Simulation summary

| Formula | Symmetry | System | Method | Remark | Result | experiment |
|---|---|---|---|---|---|---|
| Ge4Sn4SeS3Te4 | Pm | - | PBEsol | - | volume 25.4 Å³ per atom | - |
| orthorhombic Pt<sub>3</sub>Si | #62 | Sb dopant on a Si site (Sb<sub>Si</sub>), substituted fraction x = 1/8 | HSE03 | - | density of states within about 0.4 eV of the Fermi level 0.247 states/eV per atom | - |
| tetragonal HfNb<sub>2</sub>Si<sub>2</sub>Zr | #107 | Al dopant on a Si site (Al<sub>Si</sub>) (next to 4 Hf, 4 Nb and 1 Zr), substituted fraction x = 1/10 | r2SCAN | - | lattice constant a 3.824 Å; lattice constant c 14.79 Å; mean distance from the doped site to its 9 nearest neighbours 2.807 Å; change in volume per atom 0.579 % | - |
| tetragonal Al<sub>3</sub>Ru<sub>2</sub>Zn | #123 | - | HSE06 | - | computed band gap 0.00 eV | - |
| orthorhombic InN<sub>3</sub>Sc<sub>2</sub> (001) | #63 | 9.1-Å-thick slab | TASK | - | electron affinity 1.41 eV | - |
| trigonal As<sub>4</sub>GaIn<sub>3</sub> | #156 | Sn dopant on a Ga site (Sn<sub>Ga</sub>), substituted fraction x = 1/4 | HSE03 | doubtful | net spin moment of the cell 0.000 μB; largest spin moment on one atom 0.000 μB | - |
| CoPdNi2 | P3m1 | - | PBEsol | without LO-TO splitting | top optical phonon 301 cm⁻¹ | - |
| cubic Fe<sub>4</sub>Si<sub>4</sub>Y<sub>3</sub> | #217 | neutral Y antisite on the Fe site (Y<sub>Fe</sub>), supercell size: 33 atoms | HSE06 | - | density of states within about 0.4 eV of the Fermi level 0.392 states/eV per atom | - |
| trigonal Al<sub>5</sub>As<sub>3</sub>GaSb<sub>3</sub> | #156 | Ge dopant on an As site (Ge<sub>As</sub>) (next to 1 Al and 3 Ga), substituted fraction x = 1/12 | LDA | doubtful: it includes the strain energy of another functional's geometry | substitution energy 0.99 eV | - |
| tetragonal Ni<sub>8</sub>Ru | #139 | - | PBEsol | - | transverse speed of sound in a polycrystal 3.342 km/s; elastic Debye temperature 503.1 K | - |
| rhombohedral Ni<sub>2</sub>Se<sub>3</sub> (0001) | #167 | 13.0-Å-thick slab | r2SCAN | - | work function 5.24 eV | - |
| orthorhombic FeSi<sub>2</sub> | #64 | Nb dopant on a Fe site (Nb<sub>Fe</sub>) (site 2 of 2), substituted fraction x = 1/16 | PBEsol | - | net spin moment of the cell 0.998 μB; largest spin moment on one atom 0.317 μB | - |
| orthorhombic Bi<sub>4</sub>Cs<sub>4</sub>La<sub>4</sub>SSe | #65 | - | r2SCAN | - | mean distance from Se to its 4 nearest neighbours 2.883 Å | - |
| Ge-III (100) | - | hydrogen-terminated film, 8.9 Å thick | r2SCAN | - | distance between the film's outermost nuclei other than H 7.947 Å; shortest distance between two atoms other than H 2.445 Å | - |
| orthorhombic BaCu<sub>3</sub>InS<sub>4</sub> | #40 | Ga dopant on an In site (Ga<sub>In</sub>), substituted fraction x = 1/4 | PET-OMAD-S (machine-learned potential) | - | substitution energy -0.41 eV | - |
| Ba4Ga2O | P21/m | neutral Ga vacancy (6-fold site), 28-atom cell, from the pure elements | PET-OMAD-S (machine-learned potential) | - | defect formation energy 1.08 eV | - |
| In2Al6AsSb7 | P3m1 | neutral Sb vacancy (site 5 of 7), 48-atom cell, from the pure elements | PBEsol | doubtful | defect formation energy 3.29 eV | - |
| cubic Co<sub>3</sub>Si (111) | #221 | 11.9-Å-thick slab | MACE-MPA-0 (machine-learned potential) | - | surface energy 2.06 J/m² | - |
| CuRh2O4 | Fd-3m | S substituting for O, 1 in 16 | r2SCAN | - | mean distance from the doped site to its 4 nearest neighbours 2.191 Å; change in volume per atom 2.742 % | - |
| Hf2Zr2SnS10 | C2/m | sheet, 1 layer | HSE06+D3(BJ) | - | computed band gap 1.84 eV | - |
| monoclinic F<sub>3</sub>GeK (010) | #11 | 11.2-Å-thick slab | HSE06 | - | electron affinity 1.36 eV | - |
| Ba2ScZrO6 | Fm-3m | C substituting for O, 1 in 18 | PBEsol | doubtful: the cell isn't fully relaxed | density of states within about 0.4 eV of the Fermi level 0.083 states/eV per atom | - |
| trigonal Mo<sub>3</sub>S<sub>5</sub>Se | #156 | neutral S antisite on the Se site (S<sub>Se</sub>), 36-site supercell, all Δμ = 0 relative to the elemental phases | LDA | doubtful: it includes the strain energy of another functional's geometry | defect formation energy -0.56 eV | - |
| orthorhombic Cu<sub>5</sub>PtSc<sub>6</sub> | #65 | neutral H in an interstitial position (H<sub>i</sub>), supercell size: 36 atoms | r2SCAN | - | density of states within about 0.4 eV of the Fermi level 0.638 states/eV per atom | - |
| triclinic GeIrSe | #2 | neutral Ge antisite on the Ir site (Ge<sub>Ir</sub>), 36-site supercell, all Δμ = 0 relative to the elemental phases | vdW-DF3-opt2 | doubtful: it includes the strain energy of another functional's geometry | defect formation energy 2.53 eV | - |
| body-centered tetragonal Ga (110) | - | 14.0-Å-thick slab | MACE-MPA-0 (machine-learned potential) | - | surface energy 0.51 J/m² | Ga (Cmce): mean surface energy 0.77 J/m² (293 K) |
| rhombohedral Cd<sub>2</sub>STe<sub>4</sub>Zn<sub>3</sub> (11-20) | #160 | 4.3-Å-thick slab | HSE06 | - | ionization potential 6.10 eV | - |
| spinel Ga<sub>2</sub>O<sub>4</sub>Zn | #227 | Na dopant on a Zn site (Na<sub>Zn</sub>), substituted fraction x = 1/8 | r2SCAN+D3(BJ)-ATM | - | net spin moment of the cell 0.945 μB; largest spin moment on one atom 0.071 μB | - |
| scheelite-type BiF<sub>4</sub>Li (101) | - | 14.3-Å-thick slab | HSE06 | - | ionization potential 7.77 eV | - |
| hexagonal AlCoTa | #189 | - | PBEsol | - | volume 13.9 Å³ per atom | - |
| orthorhombic Co<sub>2</sub>LaPt<sub>3</sub> | #65 | - | HSE12s | - | density of states within about 0.4 eV of the Fermi level 0.332 states/eV per atom; spin polarisation near the Fermi level -18.99 %; largest spin moment on one atom 2.595 μB | - |
| tetragonal Ge<sub>2</sub>Ni<sub>2</sub>PdPt | #99 | Si dopant on a Ge site (Si<sub>Ge</sub>) (next to 4 Ni, 1 Pd and 4 Pt), substituted fraction x = 1/8 | r2SCAN | - | lattice constant a 3.614 Å; lattice constant c 6.162 Å; mean distance from the doped site to its 9 nearest neighbours 2.443 Å; change in volume per atom -0.864 % | - |